DFT results

When a freestanding sheet of hexagonal ZrSeTe (space group P6_3mc) (3-layer-thick film) is calculated with mBEEF, the ionization potential (IP) is 5.21 eV. When a slab model of the (001) surface of Y2O3 (yttrium sesquioxide) (ca. 13 Å thick, outermost yttrium exchanged for gadolinium) is calculated with v2-sregTM, the ionization potential (IP) is 3.91 eV. When the (010) surface of InAl2N3 (space group Cc) (4.9 Å film) is calculated with DFT-LDA, the ionization potential (IP) is 5.01 eV. When the (1 0 0) facet of orthorhombic In3Ga2AsSb4 (space group Imm2) (4.4 Å thick) is calculated with DFT (PBEsol), the ionization potential (IP) is 4.78 eV. We ran r2SCAN meta-GGA on the (1 0 0) facet of orthorhombic Ag2S3 (space group Fdd2) (12.0 Å thick) and found that its ionization potential (IP) is 5.63 eV. When the (100) surface of Li5CuO4 (space group C2/m) (6.7 Å film) is calculated with HSEsol, the ionization potential (IP) is 6.57 eV. When the (0 0 1) facet of monoclinic Ba3Si2As4 (space group C2/c) (12.9 Å thick) is calculated with r2SCAN meta-GGA, the ionization potential (IP) is 3.84 eV. When the (1 1 0) facet of monoclinic PbO2 (plumbic oxide) (space group C2/m) (8.8 Å thick) is calculated with HSE06 hybrid DFT, the ionization potential (IP) is 7.84 eV. When the (111) surface of vacancy-ordered double perovskite Cs2SnBr6 (space group Fm-3m) (18.7 Å film) is calculated with PBE0@PBE, the ionization potential (IP) is 7.50 eV. We ran DFT (PBEsol) on the (0 1 0) facet of triclinic Y6CoBr10 (space group P-1) (8.0 Å thick) and found that its ionization potential (IP) is 3.96 eV. We ran PBEsol+D3(BJ) on a freestanding sheet of trigonal InGeTe3 (space group P-31m) (2-layer-thick film) and found that its ionization potential (IP) is 5.24 eV. We ran HSEsol on a sheet of TiSn3S2Se6 and found that its ionization potential (IP) is 6.46 eV.